DFT results

W3AlMo2N6 (space group Cm)
functional: PBE
DOS near EF (about ±0.4 eV): 0.322 states/eV per atom

GeSc2Te4 (space group I-4m2)
functional: PBEsol
remark: doubtful: the gap is so narrow that the bands may be crossed or inverted
calculated band gap: 0.1 eV